DFT results

1. (001)-oriented PdNi2B surface (space group #63), 13.3 Å thin film: optB88-vdW work function 3.9 eV
2. Mg2Zn4S5Se (space group #8), neutral S-site vacancy (site 3 of 5), periodic cell with 36 atoms: HISS (remark: doubtful: the step to a band edge, which was taken from another method's bands, may not hold here) computed widest gap near the Fermi level 3.804 eV, computed gap between filled and empty levels 3.804 eV
3. HfNbCN (space group #156): DFT-PBEsol density of states within about 0.4 eV of the Fermi level 0.332 states/eV per atom
4. SnGe4Se2Te3 (space group #160): r2SCAN+SOC (remark: doubtful: it includes the strain energy of another functional's geometry) formation energy -0.1 eV per atom
5. ScHfTe4 (space group #10), two-dimensional structure, 3-layer slab: r2SCAN+D3(BJ) work function 5.7 eV
6. tetragonal scheelite BiVO4, substitutional S on the O site, dopant: S, 6.25%: evGW0@r2SCAN computed widest gap near the Fermi level 3.702 eV, computed gap between filled and empty levels 3.702 eV
7. (001)-oriented GaAlP2 surface (space group #10), 19.4 Å thin film: hybrid DFT (HSE06) ionization energy 5.1 eV
8. chalcopyrite ZnGeP2 (space group I-42d), Ir substituting for Zn, 1 in 8: hybrid DFT (HSE06) (remark: doubtful) net spin moment of the cell 0.999 μB
9. Mg2AgInS4 (space group Cm), (010) surface, 4.1 Å film: HSEsol (remark: doubtful: it includes the strain energy of another functional's geometry) surface energy 0.4 J/m²
10. (11-20)-oriented CaMn2Sb2 surface (space group #164), 4.2 Å thin film: DFT (LDA) (remark: not the ground state) magnetic moment 1.5 μB per atom
11. MgIn2Ru3Co6C3 (space group #12): DFT-PBEsol density of states within about 0.4 eV of the Fermi level 0.903 states/eV per atom, spin polarisation near the Fermi level -28.88 %, highest zone-centre vibration of the computed cell 765.4 cm⁻¹, largest spin moment on one atom 0.608 μB, energy of mixing from MgRuCo2C and InRuCo2C in the P4/mmm structure -5.838 meV/atom
12. La2ScIr4Ga3 (space group #21): r2SCAN+SOC density of states within about 0.4 eV of the Fermi level 0.532 states/eV per atom
13. Ta4Mo3 (space group #191): PBEsol+DMFT largest lasting moment of a d shell in the paramagnet 0.068 μB, largest instantaneous moment of a d shell 1.743 μB, mass enhancement of the quasiparticles 1.031
14. TiAuCu2 (space group Fm-3m): vdW-DF-cx density of states within about 0.4 eV of the Fermi level 0.621 states/eV per atom, shear modulus (Hill average) 51.14 GPa, Young's modulus (Hill average) 139.5 GPa, Poisson's ratio (Hill average) 0.364
15. W3Mo5 (space group #99), neutral W-on-Mo antisite defect (site 1 of 4), 32-site supercell, μ_W at the W-rich limit: r2SCAN+SOC (remark: doubtful: it includes the strain energy of another functional's geometry) formation energy 0.0 eV
16. Ti7VC4 (space group #160), substitutional Zr on the Ti site (site 2 of 3), dopant: Zr, 14.3%: DFT-PBEsol density of states within about 0.4 eV of the Fermi level 0.632 states/eV per atom